Computed values

the gas-phase dissociation ZrF4(AsH3) → ZrF4 + AsH3 | r2SCAN-D4//ωB97X-D3(BJ) (remark: not checked against measurements) | BDE at 0 K: 0.27 eV
gas-phase dissociation Mn(MeCp)(CO)3 → Mn(CO)3 + MeCp | B2GP-PLYP-D3(BJ)//ωB97X-D3(BJ) (remark: not checked against measurements; the double hybrid and the other functionals disagree; spin-contaminated) | BDE at 0 K: 6.44 eV